compound & symmetry & system & theory & result \\
\hline
Heusler ScPd$_2$Sn & - & +3% [001] uniaxial strain, lateral dimensions fixed & CHGNet 0.3.0 (machine-learned potential) & energy relative to the unstrained cell 5.551 meV/atom; uniaxial stress, positive in tension 3.114 GPa \\
GaBP2 & R3m & +1% biaxial strain in the (0001) plane & LDA & energy relative to the unstrained cell 2.322 meV/atom; mean in-plane stress, positive in tension 2.403 GPa \\
chromium diarsenide (CrAs$_2$) & C2/m & uniaxial [001] strain of +4.5% & HSE06 & energy relative to the unstrained cell 23.39 meV/atom; uniaxial stress, positive in tension 11.24 GPa \\
Mg2Cd3S3Te2 & R3m & -1.6% uniaxial strain along [11-20] & r²SCAN & energy relative to the unstrained cell 1.083 meV/atom; uniaxial stress, positive in tension -0.775 GPa \\
MgZn$_2$O$_3$ & I4/mmm & biaxial ε$_∥$ = -0.8%, (001) plane & r²SCAN & energy relative to the unstrained cell 1.118 meV/atom; mean in-plane stress, positive in tension -2.305 GPa \\
InSbS$_3$ & C2/m & biaxial ε$_∥$ = +1%, (100) plane & rVV10 & energy relative to the unstrained cell 1.441 meV/atom; mean in-plane stress, positive in tension 0.899 GPa \\
wurtzite GaP & P63mc & +1.5% biaxial strain in the (11-20) plane, other dimensions held & MS-B86bl & energy relative to the unstrained cell 6.722 meV/atom; mean in-plane stress, positive in tension 3.196 GPa \\
ordered Mg$_{0.2}$Zn$_{0.8}$Se & I-4m2 & biaxial ε$_∥$ = -4.5%, (001) plane & vdW-DF2 & energy relative to the unstrained cell 22.13 meV/atom; mean in-plane stress, positive in tension -3.142 GPa \\
TlSbTeO$_6$ & P312 & biaxial ε$_∥$ = -2%, (0001) plane & PBEsol & energy relative to the unstrained cell 9.683 meV/atom; mean in-plane stress, positive in tension -4.724 GPa \\
ordered Ba$_{0.5}$Sr$_{0.5}$O$_2$ & Cmmm & biaxial ε$_∥$ = +0.5%, (100) plane & MACE-MPA-0 (machine-learned potential) & energy relative to the unstrained cell 0.408 meV/atom; mean in-plane stress, positive in tension 0.794 GPa \\
Be3ZnS2Se2 & R3m & -3% biaxial strain in the (0001) plane & r²SCAN & energy relative to the unstrained cell 18.50 meV/atom; mean in-plane stress, positive in tension -6.071 GPa \\
SnCSi & Imm2 & biaxial ε$_∥$ = +1.2%, (001) plane & CHGNet 0.3.0 (machine-learned potential) & energy relative to the unstrained cell 1.389 meV/atom; mean in-plane stress, positive in tension 1.127 GPa \\